Crystal & Case & Functional & Remark & Result \\
\hline
vacuum-separated Hf$_{0.5}$Zr$_{0.5}$O$_{2}$ (100) slab containing 8 cation planes and constructed from the tetragonal structure (space group P42/nmc) & bare slab biaxially strained by -3%, Hf and Zr on alternating cation planes, indices based on a 3.6 × 3.6 × 5.2 Å unit cell & PBEsol on r2SCAN+rVV10 geometries & not checked against measurements; the film left that phase as it relaxed, and what it became depends on the search & surface excess energy per unit area, averaged over both sides and referenced to the equally strained crystal 1.314 J/m2; energy with respect to strain-free monoclinic bulk (P21/c) 487.5 meV per cation; unsigned vacuum potential jump ΔV$_{vac}$ between opposite faces 0.17 eV \\
a free-standing (111) film of 5 cation layers cut from polar orthorhombic (Pca21) HfO2 & polar axis c, 1×2 cell, with 3 × (OH⁻ added on the positive face and H⁺ added on the negative face) per 90 Å² cell & one-shot HSE06 on r2SCAN+rVV10 orbitals and geometries & not checked against measurements; includes the effect of the field from its faces' net charge & slab energy in excess of the bulk crystal and free H$_{2}$O at 0 K, divided by the total area of both surfaces 0.930 J/m2; energy measured from the monoclinic (P21/c) bulk and a reservoir of free H$_{2}$O at 0 K 332.6 meV per cation; total-energy change per pair of compensating surface charges, relative to the bare film, with H$_{2}$O consumed (negative if favored) -1.595 eV \\